First-principles data

H-decorated Σ3(111) GB in W (interstitial position 1) by r2SCAN => grain boundary segregation energy per defect -1.12 eV, EGB 1.58 J/m2, GB expansion eGB 0.385 Å, specific resistance γR 1.402 fΩ m²
S-decorated Σ11(113) boundary in Rh (interstitial position 1) by LDA (VASP, on a learned potential's structure, mesh ang: 32) => grain boundary segregation energy per defect -0.56 eV
Σ11(113) grain boundary in copper with sulfur replacing the host atom at the small-volume site by r²SCAN (VASP, on a learned potential's structure, cutoff ev: 450, mesh ang: 32) => grain boundary segregation energy per defect -0.24 eV
Ru (21-30) grain boundary with C at interstitial site 2 by r2SCAN => grain boundary segregation energy per defect -1.42 eV, EGB 1.12 J/m2, GB expansion eGB 0.437 Å, specific resistance γR 0.699 fΩ m²
a (10-11) grain boundary in Ru with P in hole 1 by r2SCAN => grain boundary segregation energy per defect -0.64 eV, EGB -0.21 J/m2, GB expansion eGB 1.04 Å
a (11-24) grain boundary in Ru with S in hole 2 by r²SCAN+rVV10 (VASP, on a learned potential's structure, coarse mesh) => grain boundary segregation energy per defect -1.92 eV, EGB 1.11 J/m2
C-doped Mo Σ13(510) GB (C_i at site 1 + C_Mo at the tight site) by HSE06 (our DFT code, on a learned potential's structure, mesh ang: 24) => grain boundary segregation energy per defect -1.72 eV, EGB 0.0100 J/m2
W Σ13(134) GB with substitutional S at the large-volume site and substitutional P at the small-volume site by r2SCAN => grain boundary segregation energy per defect -2.02 eV, EGB 0 J/m2, GB expansion eGB 1.15 Å, specific resistance γR 1.657 fΩ m²